{"formula": "perovskite SrTiO3 with 1 Bi for Sr and 1 Li for Sr in 4 formula units", "case": "lowest arrangement found, stress-free, space group Pm, pseudocubic axes a ≤ b ≤ c", "xc": "PBEsol", "remark": "not checked against measurements; omits the quantum motion that keeps real SrTiO3 non-polar; includes local shifts around the defects", "mean polar displacement of Ti along a [Å]": 0.073, "mean polar displacement of Ti along b [Å]": 0.000, "mean polar displacement of Ti along c [Å]": 0.214}
{"formula": "rutile TiO₂ supercell (8 formula units) with 3 Te substituting for Ti", "case": "stress-free C2 structure, single quasirandom configuration, undistorted rutile axes chosen so that a ≤ b", "xc": "LDA", "remark": "not checked against measurements; undoped rutile TiO2 comes out much too soft; includes local shifts around the defects", "mean polar displacement of Ti along a [Å]": 0.149, "mean polar displacement of Ti along b [Å]": 0.149, "mean polar displacement of Ti along c [Å]": 0.000}
{"formula": "anatase (TiO₂)_8 containing 3 substitutional Hf at Ti positions", "case": "one SQS supercell relaxed to zero stress, P2 symmetry, parent anatase axes, a ≤ b", "xc": "LDA", "remark": "not checked against measurements; includes local shifts around the defects", "mean polar displacement of Ti along a [Å]": 0.003, "mean polar displacement of Ti along b [Å]": 0.003, "mean polar displacement of Ti along c [Å]": 0.000, "ionic polarization from formal charges [μC/cm²]": 0.4}
{"formula": "anatase polymorph of TiO₂ with substitution of 1 Ti by Sb and 1 O by N in every 8 formula units", "case": "lowest-energy configuration found, zero stress, space group Cm, ideal anatase axes with a ≤ b", "xc": "r²SCAN+rVV10", "remark": "not checked against measurements; includes local shifts around the defects", "mean polar displacement of Ti along a [Å]": 0.000, "mean polar displacement of Ti along b [Å]": 0.003, "mean polar displacement of Ti along c [Å]": 0.017, "ionic polarization from formal charges [μC/cm²]": 3.0}
{"formula": "Ruddlesden-Popper Sr₄Ti₃O₁₀ with 1 La_Sr + 1 Al_Ti in a supercell of 2 formula units", "case": "lowest arrangement found, stress-free, space group C2, the ideal Ruddlesden-Popper cell's axes a ≤ b", "xc": "PBEsol", "remark": "not checked against measurements; its symmetry isn't settled; includes local shifts around the defects", "mean polar displacement of Ti along a [Å]": 0.000, "mean polar displacement of Ti along b [Å]": 0.000, "mean polar displacement of Ti along c [Å]": 0.004}
{"formula": "perovskite-phase SrTiO₃", "case": "(110) film at -3% biaxial strain, space group Imm2, pseudocubic axes a ≤ b", "xc": "r²SCAN+rVV10", "remark": "not checked against measurements; functionals disagree on whether it's polar; omits the quantum motion that keeps real SrTiO3 non-polar", "mean polar displacement of Ti along a [Å]": 0.025, "mean polar displacement of Ti along b [Å]": 0.025, "mean polar displacement of Ti along c [Å]": 0.000}
{"formula": "anatase-type TiO₂ with Ti-site co-doping by 1 Be and 2 Ta per 8 formula units", "case": "most stable configuration found, fully relaxed cell, P1 symmetry, ideal anatase axes with a ≤ b", "xc": "PBEsol", "remark": "not checked against measurements; includes local shifts around the defects", "mean polar displacement of Ti along a [Å]": 0.012, "mean polar displacement of Ti along b [Å]": 0.021, "mean polar displacement of Ti along c [Å]": 0.015}
{"formula": "perovskite-phase BaTiO₃", "case": "(111) film, -2% epitaxial strain, R3m structure, pseudocubic cell with a ≤ b ≤ c", "xc": "PBEsol", "remark": "not checked against measurements", "mean polar displacement of Ti along a [Å]": 0.082, "mean polar displacement of Ti along b [Å]": 0.082, "mean polar displacement of Ti along c [Å]": 0.082}
{"formula": "periodic stack of TiO₂ and ZrO₂ (001) layers sharing one rutile lattice", "case": "1 and 1 cation planes in turn, stress-free, space group Cmc21, the ideal rutile cell's axes a ≤ b", "xc": "LDA", "remark": "not checked against measurements; undoped rutile TiO2 comes out much too soft", "mean polar displacement of Ti along a [Å]": 0.000, "mean polar displacement of Ti along b [Å]": 0.000, "mean polar displacement of Ti along c [Å]": 0.212}
{"formula": "anatase TiO2 with 2 Dy for Ti and 1 O vacancy in 8 formula units", "case": "lowest arrangement found, stress-free, space group P1, the ideal anatase cell's axes a ≤ b", "xc": "r²SCAN+rVV10", "remark": "not checked against measurements; the anatase cell is probably only metastable; the anatase cell is partly reconstructed; an anion lies between two sites, so this means little; includes local shifts around the defects", "mean polar displacement of Ti along a [Å]": 0.048, "mean polar displacement of Ti along b [Å]": 0.004, "mean polar displacement of Ti along c [Å]": 0.054, "ionic polarization from formal charges [μC/cm²]": 12.2}
{"formula": "perovskite SrTiO3 with 1 La for Sr and 1 Al for Ti in 4 formula units", "case": "lowest arrangement found, (110) film at -2% biaxial strain, space group Pm, pseudocubic axes a ≤ b", "xc": "LDA", "remark": "not checked against measurements; for one orientation of the dopants; omits the quantum motion that keeps real SrTiO3 non-polar; includes local shifts around the defects", "mean polar displacement of Ti along a [Å]": 0.007, "mean polar displacement of Ti along b [Å]": 0.007, "mean polar displacement of Ti along c [Å]": 0.010}
{"formula": "a (001) superlattice of perovskite SrTiO3 and BaTiO3", "case": "2 and 2 cation planes in turn, stress-free, space group Cm, pseudocubic axes a ≤ b", "xc": "r²SCAN+rVV10", "remark": "not checked against measurements; omits the quantum motion that keeps real SrTiO3 non-polar", "mean polar displacement of Ti along a [Å]": 0.071, "mean polar displacement of Ti along b [Å]": 0.071, "mean polar displacement of Ti along c [Å]": 0.092}
{"formula": "superlattice of alternating (001) layers of perovskite SrTiO₃ and SrSnO₃", "case": "stress-free P1 phase, 1 cation planes alternating with 1, pseudocubic frame with a ≤ b", "xc": "r²SCAN+rVV10", "remark": "not checked against measurements; functionals disagree on how polar it is; its symmetry isn't settled; omits the quantum motion that keeps real SrTiO3 non-polar", "mean polar displacement of Ti along a [Å]": 0.060, "mean polar displacement of Ti along b [Å]": 0.058, "mean polar displacement of Ti along c [Å]": 0.001}
{"formula": "rutile TiO2", "case": "(100) film strained 50% of the way to the lattice of RuO2, space group Pnn2, the ideal rutile cell's axes", "xc": "PBEsol", "remark": "not checked against measurements; functionals disagree on how polar it is; undoped rutile TiO2 comes out much too soft", "mean polar displacement of Ti along a [Å]": 0.000, "mean polar displacement of Ti along b [Å]": 0.000, "mean polar displacement of Ti along c [Å]": 0.114}
{"formula": "oxygen-deficient Mg-doped rutile TiO₂ (2 Ti-site Mg and 2 O vacancies in 8 f.u.)", "case": "energetically most favorable arrangement found, stress-free (P1), referred to the ideal rutile cell with a ≤ b", "xc": "LDA", "remark": "not checked against measurements; the rutile cell is probably only metastable; undoped rutile TiO2 comes out much too soft; includes local shifts around the defects", "mean polar displacement of Ti along a [Å]": 0.121, "mean polar displacement of Ti along b [Å]": 0.034, "mean polar displacement of Ti along c [Å]": 0.059, "ionic polarization from formal charges [μC/cm²]": 16.2}
{"formula": "superlattice of alternating (111) layers of perovskite SrTiO₃ and CaZrO₃", "case": "1 and 1 cation planes in turn, stress-free, space group Pc, pseudocubic axes a ≤ b ≤ c", "xc": "PBEsol", "remark": "not checked against measurements; omits the quantum motion that keeps real SrTiO3 non-polar", "mean polar displacement of Ti along a [Å]": 0.003, "mean polar displacement of Ti along b [Å]": 0.010, "mean polar displacement of Ti along c [Å]": 0.010}
{"formula": "rutile TiO2 with 2 Ga for Ti and 1 O vacancy in 8 formula units", "case": "lowest arrangement found, (101) film clamped to the lattice of MoO2, space group P1, the ideal rutile cell's axes", "xc": "r²SCAN+rVV10", "remark": "not checked against measurements; for one orientation of the dopants; undoped rutile TiO2 comes out much too soft; includes local shifts around the defects", "mean polar displacement of Ti along a [Å]": 0.085, "mean polar displacement of Ti along b [Å]": 0.039, "mean polar displacement of Ti along c [Å]": 0.082, "ionic polarization from formal charges [μC/cm²]": 13.7}
{"formula": "Zr-doped SrTiO₃ perovskite (1 Zr replacing Ti per 4 f.u.)", "case": "epitaxial (001) film, +3% in-plane biaxial strain, P1 symmetry, axes apc ≤ bpc", "xc": "r²SCAN+rVV10", "remark": "not checked against measurements; for one orientation of the dopants; its symmetry isn't settled; omits the quantum motion that keeps real SrTiO3 non-polar; includes local shifts around the defects", "mean polar displacement of Ti along a [Å]": 0.142, "mean polar displacement of Ti along b [Å]": 0.142, "mean polar displacement of Ti along c [Å]": 0.006}
{"formula": "rutile-type TiO₂ with 1 substitutional Ca on the Ti sublattice and 2 interstitial H per 16-formula-unit cell", "case": "energetically most favorable arrangement found, stress-free (P1), referred to the ideal rutile cell with a ≤ b", "xc": "LDA", "remark": "not checked against measurements; the rutile cell can't hold a distortion that may lower it; undoped rutile TiO2 comes out much too soft; includes local shifts around the defects", "mean polar displacement of Ti along a [Å]": 0.001, "mean polar displacement of Ti along b [Å]": 0.021, "mean polar displacement of Ti along c [Å]": 0.000, "ionic polarization from formal charges [μC/cm²]": 4.4}
{"formula": "periodic stack of TiO₂ and HfO₂ (110) layers sharing one rutile lattice", "case": "1 cation planes alternating with 3, at zero stress, Pm space group, undistorted rutile axes ordered a ≤ b", "xc": "r²SCAN+rVV10", "remark": "not checked against measurements; undoped rutile TiO2 comes out much too soft", "mean polar displacement of Ti along a [Å]": 0.129, "mean polar displacement of Ti along b [Å]": 0.129, "mean polar displacement of Ti along c [Å]": 0.038}
{"formula": "perovskite SrTiO3 with 1 Y for Ti and 1 interstitial H in 8 formula units", "case": "lowest arrangement found, stress-free, space group P1, pseudocubic axes a ≤ b ≤ c", "xc": "LDA", "remark": "not checked against measurements; omits the quantum motion that keeps real SrTiO3 non-polar; includes local shifts around the defects", "mean polar displacement of Ti along a [Å]": 0.057, "mean polar displacement of Ti along b [Å]": 0.035, "mean polar displacement of Ti along c [Å]": 0.121}
{"formula": "rutile-phase TiO₂ containing 2 Ga in place of Ti and 1 vacant O site per 8 formula units", "case": "-2% biaxially strained (001) film, most favorable arrangement found, P1 structure, a ≤ b in the ideal rutile setting", "xc": "PBEsol", "remark": "not checked against measurements; functionals disagree on whether it's polar; undoped rutile TiO2 comes out much too soft; includes local shifts around the defects", "mean polar displacement of Ti along a [Å]": 0.075, "mean polar displacement of Ti along b [Å]": 0.053, "mean polar displacement of Ti along c [Å]": 0.071}
{"formula": "anatase-phase TiO₂ with 2 La substituted for Ti and 1 O atom removed in a cell of 8 formula units", "case": "most stable configuration found, fully relaxed cell, P1 symmetry, ideal anatase axes with a ≤ b", "xc": "LDA", "remark": "not checked against measurements; the anatase cell is probably only metastable; the anatase cell is partly reconstructed; an anion lies between two sites, so this means little; includes local shifts around the defects", "mean polar displacement of Ti along a [Å]": 0.003, "mean polar displacement of Ti along b [Å]": 0.106, "mean polar displacement of Ti along c [Å]": 0.142, "ionic polarization from formal charges [μC/cm²]": 27.5}
{"formula": "perovskite-phase SrTiO₃", "case": "(111) film clamped to the lattice of SrNbO3, space group Cc, pseudocubic axes a ≤ b ≤ c", "xc": "PBEsol", "remark": "not checked against measurements; omits the quantum motion that keeps real SrTiO3 non-polar", "mean polar displacement of Ti along a [Å]": 0.124, "mean polar displacement of Ti along b [Å]": 0.098, "mean polar displacement of Ti along c [Å]": 0.097}